DFT results

With r2SCAN+U, we obtain for Co2OF3 [Imma, No. 74] an elastic stiffness C11 of 223 GPa, an elastic stiffness C12 of 87.9 GPa, an elastic stiffness C13 of 116 GPa, an elastic stiffness C22 of 199 GPa, an elastic stiffness C23 of 36.3 GPa and an elastic stiffness C33 of 282 GPa.
Calculations on the lithium silver cerium chloride LiAg2CeCl8 [P2/m, No. 10] with r2SCAN+rVV10 yield a closest Ag–Cl contact distance of 2.50 angstrom, a closest Li–Cl contact distance of 2.56 angstrom and a closest Ce–Cl contact distance of 2.60 angstrom.
Calculations on the strontium beryllium arsenide SrBe2As2 [P-3m1, No. 164] with r2SCAN + spin-orbit coupling yield a hole-band spin splitting of 0.00 meV, a valence-band spin-splitting coefficient α of 0.00 eV Å, an energy separation of the spin-split conduction bands of 0.00 meV and a linear spin-splitting coefficient of the conduction band of 0.00 eV Å.
Calculations on NaRuP2O7 [C2, No. 5] with r2SCAN yield a magnetic moment of 0.1 μ_B/atom.